DFT results

Calculations on an ordered monolayer of the thiol C10H5F17S (R-SH → RS* + H*, R = 1H,1H,2H,2H-perfluorodecyl, H* on a surface anion) on clean (111) facet of Cu<sub>2</sub>O (grafting density 1.61 molecules/nm², 1 per simulation cell) with BEEF-vdW on rev-vdW-DF2 geometries (remark: not checked against measurements; a non-stoichiometric surface may be more stable; includes a rearrangement of the surface) yield a grafting energy per molecule from the vapour onto the ungrafted surface (favourable when negative) of -2.45 eV.
Calculations on an ordered monolayer of the thiol C6H6S (R-SH → RS* + H*, R = phenyl, H* on a surface anion) on unmodified HfO<sub>2</sub>(-111) in the monoclinic phase (grafting density 2.29 molecules/nm², 1 per simulation cell) with r²SCAN+rVV10 on rev-vdW-DF2 geometries (remark: not checked against measurements) yield a grafting energy per molecule from the vapour onto the ungrafted surface (favourable when negative) of -2.29 eV.
With BEEF-vdW on rev-vdW-DF2 geometries, we obtain for an ordered monolayer of the phosphonic acid C12H27O3P (R-PO(OH)2 → RPO3H* + ½ H2, R = dodecyl) on bare Mo(110) (4.77 molecules per nm², 1 per cell) (remark: not checked against measurements) a grafting energy per molecule from the vapour onto the ungrafted surface (favourable when negative) of -3.08 eV and a bare-substrate work function of 4.79 eV.
With rev-vdW-DF2, we obtain for an ordered monolayer of the carboxylic acid C9H18O2 (R-COOH → RCOO* + ½ H2, R = octyl) on clean Ru(0001) (grafting density 5.29 molecules/nm², 1 per simulation cell) (remark: not checked against measurements) a grafting energy per molecule from the vapour onto the ungrafted surface (favourable when negative) of -1.87 eV, an energy change per unit area on reaction of the gas with the uncoated surface (negative if energy is released) of -9.9 eV/nm² and a bare-substrate work function of 5.34 eV.
Calculations on an ordered monolayer of the phosphonic acid C12H27O3P (R-PO(OH)2 → RPO3H* + ½ H2, R = dodecyl) on clean Au(111) (grafting density 4.58 molecules/nm², 1 per simulation cell) with BEEF-vdW on rev-vdW-DF2 geometries (remark: not checked against measurements; without the herringbone reconstruction) yield a grafting energy per molecule from the vapour onto the ungrafted surface (favourable when negative) of -0.69 eV and a bare-substrate work function of 5.33 eV.
With rev-vdW-DF2, we obtain for an ordered monolayer of the carboxylic acid C13H10O2 (R-COOH → RCOO* + ½ H2, R = biphenyl-4-yl) on clean W(110) (grafting density 4.72 molecules/nm², 2 per simulation cell) (remark: not checked against measurements) a grafting energy per molecule from the vapour onto the ungrafted surface (favourable when negative) of -2.82 eV, an energy change per unit area on reaction of the gas with the uncoated surface (negative if energy is released) of -13.3 eV/nm² and a bare-substrate work function of 5.07 eV.
With BEEF-vdW on rev-vdW-DF2 geometries, we obtain for an ordered monolayer of the carboxylic acid C13H23F3O2 (R-COOH → RCOO* + ½ H2, R = 12,12,12-trifluorododecyl) on clean Cu(111) (grafting density 3.04 molecules/nm², 1 per simulation cell) (remark: not checked against measurements) a grafting energy per molecule from the vapour onto the ungrafted surface (favourable when negative) of -1.21 eV and a bare-substrate work function of 4.98 eV.
With BEEF-vdW on rev-vdW-DF2 geometries, we obtain for an ordered monolayer of the thiol C18H38S (R-SH → RS* + H*, R = octadecyl, H* on a surface anion) on bare rutile SnO2(110) (grafting density 2.33 molecules/nm², 1 per simulation cell) (remark: not checked against measurements; sensitive to the slab's thickness) a grafting energy per molecule from the vapour onto the ungrafted surface (favourable when negative) of -2.65 eV.